DFT results

1. fourth transition state in the aqueous cleavage of the Si-N bond of Si(NH2)F2-NHSiH3 (a cluster model of silicon nitride) by H3PO4, 3 further explicit waters, etchant at 1 mol/L, associative path; at this point: 2 H transfers: ωB97M-V/SMD//B3LYP-D4 bond order (Wiberg) of the Si–N linkage to the departing fragment 0.46, IAO-derived charge of the silicon center 1.88 e, IAO atomic charge on the departing N atom -0.92 e
2. an isolated pair of neutral O and Ni atoms, lowest electronic state found, classical scattering by the repulsive part of the potential, by centre-of-mass energy: scalar-relativistic r2SCAN (remark: not checked against measurements) cross section for momentum transfer at an energy of 100 eV 2.04 Å², cross section for momentum transfer at an energy of 300 eV 1.18 Å², cross section for momentum transfer at an energy of 1000 eV 0.595 Å², cross section for momentum transfer at an energy of 3000 eV 0.264 Å²